{"formula": "low-density a-InGaZnO₄ (ρ = 5.53 g/cm³)", "case": "In atom (with a share of the trapped electrons; neighbours O at 2.11, 2.13 and 2.41 Å; nearest metal Zn at 2.61 Å; 4.38 Å from the defect) at interstitial H (charge -1; as a hydroxyl; nearest metals Zn at 2.5 Å, Zn at 2.5 Å, Zn at 2.7 Å, Zn at 3.2 Å and Zn at 3.6 Å)", "xc": "LAK on r²SCAN geometries", "remark": "such values missed their lab check, which had only other elements; a learned potential made the glass; it may ionize in a larger cell; metals trap two of the electrons, and in HSE06 such forms are almost never as stable as charge +1; includes a lasting rearrangement of the glass; the sign means little, as η is near 1", "QCC C_Q for In-115 [MHz]": -414, "asymmetry η_Q of the quadrupole coupling tensor": 0.98}